{"formula": "CoTi", "sg": "No. 187", "xc": "DFT (PBEsol)", "atomic volume [Å^3/atom]": 12.9}
{"formula": "Cu3Au-type Pd3Mn", "xc": "DFT (PBEsol)", "K0 [GPa]": 180}
{"formula": "SnSi2C3", "sg": "Cmc21", "xc": "GLLB-SC", "orientationally averaged effective hole mass (harmonic average) [m_0]": 0.587}
{"formula": "Li2CdSiS4", "sg": "I-4", "xc": "MACE-MPA-0 (machine-learned potential)", "C44 [GPa]": 25.55}
{"formula": "B-phase vanadium dioxide", "case": "under 3 GPa", "xc": "DFT (PBE)", "DOS near EF (about ±0.4 eV) [states/eV per atom]": 0.412, "spin polarisation in the vicinity of the Fermi level [%]": 90.62, "max. atomic spin moment ms [μ_B]": 1.148, "relative enthalpy (anatase = 0) [meV atom⁻¹]": -44.99}
{"formula": "Ta3CN2", "sg": "No. 38", "case": "+0.5% biaxial strain parallel to (010)", "xc": "DFT (PBEsol)", "cell parameter a [Å]": 2.926, "b-axis lattice constant [Å]": 9.123, "lattice parameter c [Å]": 5.197, "ρ_calc [g cm⁻³]": 13.95, "mean nearest-neighbour (NN) spacing [Å]": 2.090, "d_min(N–first shell) [Å]": 2.036}
{"formula": "GeSi2C2Sn", "sg": "No. 44", "case": "+1% [010] uniaxial strain, lateral dimensions fixed", "xc": "DFT (r2SCAN)", "calculated band-gap energy [eV]": 0.00}
{"formula": "Ag2Li", "sg": "No. 10", "case": "+1.5% [010] uniaxial strain, lateral dimensions fixed", "xc": "SevenNet-l3i5 (machine-learned potential)", "softest optical mode frequency at q = 0 (negative if unstable) [cm-1]": 49.21}
{"formula": "TaNiSi2", "sg": "Pmn21", "xc": "DFT (PBE)", "DOS near EF (about ±0.2 eV) [states/eV per atom]": 0.525}
{"formula": "AlLuSc2O6", "sg": "No. 187", "case": "under 16 GPa", "xc": "DFT (r2SCAN)", "orientationally averaged effective hole mass (harmonic average) [m_0]": 1.899}
{"formula": "TiHfN2", "sg": "No. 187", "case": "-3% biaxial strain parallel to (10-10)", "xc": "DFT-LDA", "calculated band-gap energy [eV]": 0.00}
{"formula": "GeSi4C", "sg": "No. 156", "case": "-1% biaxial strain parallel to (0001)", "xc": "GFN1-xTB (tight binding)", "calculated band-gap energy [eV]": 0.00}